{"formula": "Cs1 Na1 Po1(100) surface", "sg": "No. 129", "case": "film thickness 8.0 Å", "xc": "DFT (r2SCAN)", "surface energy [J/m²]": 0.29}
{"formula": "Ag2 Sn1(100) surface", "sg": "No. 139", "case": "film thickness 9.1 Å", "xc": "DFT (r2SCAN)", "surface energy [J/m²]": 0.66}
{"formula": "Mo8 Ta1 W2(001) surface", "sg": "No. 12", "case": "film thickness 17.8 Å", "xc": "r2SCAN+SOC", "remark": "doubtful: it includes the strain energy of another functional's geometry", "surface energy [J/m²]": 3.51}
{"formula": "Ir2 Si1(100) surface", "sg": "No. 62", "case": "film thickness 5.3 Å", "xc": "r2SCAN+SOC", "remark": "doubtful: it includes the strain energy of another functional's geometry", "surface energy [J/m²]": 2.36}
{"formula": "Fe2 Mn1 Ni2 Pt1(110) surface", "sg": "No. 99", "case": "film thickness 5.6 Å", "xc": "DFT (PBEsol)", "remark": "not the ground state", "surface energy [J/m²]": 2.38}
{"formula": "Pt1 Ta1(100) surface", "sg": "No. 51", "case": "film thickness 16.1 Å", "xc": "hybrid DFT (HSE06)", "remark": "doubtful: it includes the strain energy of another functional's geometry", "surface energy [J/m²]": 2.50}
{"formula": "Ba1 Ca2 Mg2 Sn2(10-11) surface", "sg": "No. 166", "case": "film thickness 4.3 Å", "xc": "DFT (PBEsol)", "surface energy [J/m²]": 0.80}
{"formula": "Ag1 Al2 Au2 Mg1(10-10) surface", "sg": "No. 164", "case": "film thickness 15.5 Å", "xc": "DFT (PBEsol)", "surface energy [J/m²]": 1.31}